DFT results

At the GGA-PBE level, MgSnN2 in P3m1 shows a C44 of 48.73 GPa.

In the lab, AlAs (F-43m) shows a longitudinal speed of sound of 5.7 km/s (approximate, derived from GaAs/AlAs superlattice line frequencies with elastic model, along growth axis, Raman folded acoustic phonons). In the lab, AlAs (cubic, F-43m) shows a Debye temperature of 417 K (300 K). In the lab, AlAs (zincblende, F-43m) shows a Poisson's ratio of 0.3 and a Vickers hardness of 5 GPa. At the GFN1-xTB (tight binding) level, wurtzite AlAs shows a C44 of 22.05 GPa, a polycrystalline Poisson's ratio ν (Hill average) of 0.321, an empirical Vickers hardness estimate of 4.142 GPa, a longitudinal sound speed in the polycrystalline material of 5.158 km s⁻¹, a polycrystalline transverse sound velocity of 2.651 km s⁻¹ and a Debye characteristic temperature from elastic data of 317.0 K.